Pt2Ag(10-11) surface (P-3m1, no. 164), film thickness 13.6 Å; rMS-RPBEl; average DOS within approximately ±0.2 eV of the Fermi level: 1.032 states/eV per atom